Simulation summary

Task: estimate the hybrid DFT (HSE06) result for Ir in an interstitial position (Ir_{i}) in beta-Si3N4 (space group P63/m) (spin magnetic moments of 0 and 1 μB in charge states +3 and +2, respectively) (remark: such values missed their lab check).
Answer: relaxation energy (charge +3, from the geometry of charge +2) 1.17 eV, Huang Rhys factor (charge +3, from the geometry of charge +2) 19, effective phonon energy (charge +3, along the +3/+2 configuration coordinate) 55 meV, relaxation energy (charge +2, from the geometry of charge +3) 1.14 eV, Huang Rhys factor (charge +2, from the geometry of charge +3) 22 and effective phonon energy (charge +2, along the +3/+2 configuration coordinate) 46 meV

Task: estimate the hybrid DFT (HSE06) result for a vacancy–Sn defect pair (VO–SnGa) in InGaZnO4 (space group P2/m) (ordered cation arrangement, O site bonded to 2 Ga and 2 Zn at 1.99 Å on average, net magnetization 1 μB (q = +2), 0 μB (q = +1)) (remark: one charge is never the lowest (negative U); the pair isn't bound at some charges; such values missed their lab check).
Answer: relaxation energy (charge +2, from the geometry of charge +1) 0.98 eV, Huang Rhys factor (charge +2, from the geometry of charge +1) 40, effective phonon energy (charge +2, along the +2/+1 configuration coordinate) 20 meV, relaxation energy (charge +1, from the geometry of charge +2) 1.06 eV, Huang Rhys factor (charge +1, from the geometry of charge +2) 39 and effective phonon energy (charge +1, along the +2/+1 configuration coordinate) 22 meV

Task: estimate the hybrid DFT (HSE06) result for S on O's site in α-quartz SiO2 (space group P3221) (net spin 1 μB at charge +1 and 0 μB at charge 0) (remark: such values missed their lab check).
Answer: relaxation energy (charge +1, from the geometry of charge 0) 1.03 eV, Huang Rhys factor (charge +1, from the geometry of charge 0) 19, effective phonon energy (charge +1, along the +1/0 configuration coordinate) 42 meV, relaxation energy (charge 0, from the geometry of charge +1) 1.10 eV, Huang Rhys factor (charge 0, from the geometry of charge +1) 19 and effective phonon energy (charge 0, along the +1/0 configuration coordinate) 47 meV

Task: estimate the HISS result for a N substitutional on O (NO) in monoclinic HfO2 (O site, CN = 3 (Hf), d_avg = 2.08 Å, M = 1 μB (q = +2), 0 μB (q = +1), metastable at q = +1) (remark: it has rearranged away from the named sites; one charge is never the lowest (negative U); such values missed their lab check).
Answer: relaxation energy (charge +2, from the geometry of charge +1) 1.78 eV, Huang Rhys factor (charge +2, from the geometry of charge +1) 66, effective phonon energy (charge +2, along the +2/+1 configuration coordinate) 24 meV, relaxation energy (charge +1, from the geometry of charge +2) 1.37 eV, Huang Rhys factor (charge +1, from the geometry of charge +2) 49 and effective phonon energy (charge +1, along the +2/+1 configuration coordinate) 24 meV

Q: What does HISS give for a Si substitutional on N (SiN) in 2H-AlN (spin magnetic moments of 3 and 2 μB in charge states +2 and +1, respectively) (remark: the spin is unsure; such values missed their lab check)?
A: The relaxation energy (charge +2, from the geometry of charge +1) is 0.78 eV, the Huang Rhys factor (charge +2, from the geometry of charge +1) is 14, the effective phonon energy (charge +2, along the +2/+1 configuration coordinate) is 47 meV, the relaxation energy (charge +1, from the geometry of charge +2) is 0.82 eV, the Huang Rhys factor (charge +1, from the geometry of charge +2) is 15 and the effective phonon energy (charge +1, along the +2/+1 configuration coordinate) is 48 meV.

Task: estimate the DD-r2SCAN result for a vacancy–Si defect pair (VN–SiGa) in wurtzite GaN (space group P63mc) (spin magnetic moments of 1 and 0 μB in charge states +1 and 0, respectively) (remark: the pair isn't bound at some charges; such values missed their lab check).
Answer: relaxation energy (charge +1, from the geometry of charge 0) 1.01 eV, Huang Rhys factor (charge +1, from the geometry of charge 0) 45, effective phonon energy (charge +1, along the +1/0 configuration coordinate) 20 meV, relaxation energy (charge 0, from the geometry of charge +1) 0.82 eV, Huang Rhys factor (charge 0, from the geometry of charge +1) 31 and effective phonon energy (charge 0, along the +1/0 configuration coordinate) 23 meV

Q: What does HISS give for Cu on Si's site in diamond cubic Si (space group Fd-3m) (net spin 0 μB at charge -1 and 1 μB at charge -2) (remark: the spin is unsure; a lower electronic state was found; such values missed their lab check)?
A: The relaxation energy (charge -1, from the geometry of charge -2) is 0.24 eV, the Huang Rhys factor (charge -1, from the geometry of charge -2) is 12, the effective phonon energy (charge -1, along the -1/-2 configuration coordinate) is 20 meV, the relaxation energy (charge -2, from the geometry of charge -1) is 0.12 eV, the Huang Rhys factor (charge -2, from the geometry of charge -1) is 9.6 and the effective phonon energy (charge -2, along the -1/-2 configuration coordinate) is 13 meV.

Task: estimate the hybrid DFT (HSE06) result for a Be substitutional on C (BeC) in 4H-SiC (space group P63mc) (at the k site of C, total magnetic moment 1 μ_B for q = -1 and 0 μ_B for q = -2) (remark: the same atoms are lower as another defect; such values missed their lab check).
Answer: relaxation energy (charge -1, from the geometry of charge -2) 0.41 eV, Huang Rhys factor (charge -1, from the geometry of charge -2) 6.6, effective phonon energy (charge -1, along the -1/-2 configuration coordinate) 56 meV, relaxation energy (charge -2, from the geometry of charge -1) 0.41 eV, Huang Rhys factor (charge -2, from the geometry of charge -1) 6.5 and effective phonon energy (charge -2, along the -1/-2 configuration coordinate) 56 meV

Q: What does DFT (r2SCAN) give for a Hf substitutional on Al (HfAl) in corundum (Al2O3) (spin magnetic moments of 0 and 1 μB in charge states -1 and -2, respectively) (remark: one charge would lose its carrier to a band; such values missed their lab check)?
A: The relaxation energy (charge -1, from the geometry of charge -2) is 1.49 eV, the Huang Rhys factor (charge -1, from the geometry of charge -2) is 31, the effective phonon energy (charge -1, along the -1/-2 configuration coordinate) is 41 meV, the effective phonon energy (charge -2, along the -1/-2 configuration coordinate) is 36 meV and the emission width at 0 K (hole capture at charge -2) is 0.68 eV.

Q: What does hybrid DFT (HSE06) give for a vacancy of Zr in monoclinic ZrO2 (space group P21/c) (net spin 0 μB at charge -2 and 1 μB at charge -3, in a metastable form at charge -3) (remark: one charge is never the lowest (negative U); from an extrapolated curve; such values missed their lab check)?
A: The relaxation energy (charge -2, from the geometry of charge -3) is 3.17 eV and the relaxation energy (charge -3, from the geometry of charge -2) is 4.25 eV.

Task: estimate the HISS result for a H–vacancy defect pair (H_{i}–Va_{O}) in monoclinic Ga2O3 (O site, CN = 3 (Ga), d_avg = 1.91 Å, M = 0 μB (q = +3), 1 μB (q = +2), metastable at q = +3) (remark: it has rearranged away from the named sites; one charge is never the lowest (negative U); the pair isn't bound at some charges; such values missed their lab check).
Answer: relaxation energy (charge +3, from the geometry of charge +2) 2.05 eV

Q: What does DFT (r2SCAN) give for H in an interstitial position (H_{i}) in cubic InP (space group F-43m) (net magnetization 1 μB (q = 0), 0 μB (q = -1), metastable geometry for q = 0) (remark: one charge is never the lowest (negative U); from an extrapolated curve; such values missed their lab check)?
A: The relaxation energy (charge 0, from the geometry of charge -1) is 0.38 eV and the Huang Rhys factor (charge 0, from the geometry of charge -1) is 32.

Q: What does DFT (r2SCAN) give for a vacant Ge site (VGe) in zinc-blende Si0.5Ge0.5 (chemically ordered alloy, total spin moment of 2 μ_B in the -2 charge state and 1 μ_B in the -3 charge state) (remark: the same atoms are lower as another defect; the spin is unsure; it has rearranged away from the named sites; such values missed their lab check)?
A: The relaxation energy (charge -3, from the geometry of charge -2) is 0.76 eV.